formula & symmetry & case & functional & remark & result \\
\hline
H4SnP2F2 & C2/m & - & rVV10 & - & lowest zone-centre optic mode frequency (negative when imaginary) 42.79 cm^-1 \\
Ba$_{4}$N$_{2}$FI & R$\bar{3}$m & - & PBEsol0 & - & lowest zone-centre optic mode frequency (negative when imaginary) 26.99 cm^-1 \\
Sr2MgB2O6 & C2/m & - & DFT-PBEsol & - & lowest zone-centre optic mode frequency (negative when imaginary) 104.7 cm^-1; average lattice thermal conductivity at 300 K 3.988 W/mK; average lattice thermal conductivity of the isotopically pure crystal at 300 K 4.062 W/mK \\
MgIr$_{2}$Sn$_{2}$ & P$\bar{3}$m1 & +1.5% biaxial strain in the (11-20) plane, other dimensions held & DFT-PBEsol & - & lowest zone-centre optic mode frequency (negative when imaginary) 69.09 cm^-1 \\
BaMgS$_{2}$O$_{8}$ & R$\bar{3}$ & +2.4% biaxial strain in the (10-10) plane, other dimensions held & DFT-PBEsol & - & lowest zone-centre optic mode frequency (negative when imaginary) 71.89 cm^-1; average electronic part of the relative permittivity 2.740; polarization-averaged long-wavelength refractive index 1.655 \\
Ba$_{2}$CoGa & R3m & +1% uniaxial strain along [11-20] & DFT-PBEsol & - & lowest zone-centre optic mode frequency (negative when imaginary) 35.61 cm^-1 \\
Mn$_{6}$GaSn$_{2}$Si$_{3}$ & Cmmm & at 4 GPa & MACE-MPA-0 (machine-learned potential) & doubtful: it relaxed to a cell whose proportions differ from the given one's by over 8% & lowest zone-centre optic mode frequency (negative when imaginary) 79.23 cm^-1 \\
L12 Pt3In & Pm-3m & +3.6% uniaxial strain along [001] & hybrid DFT (HSE06) & - & lowest zone-centre optic mode frequency (negative when imaginary) 94.64 cm^-1 \\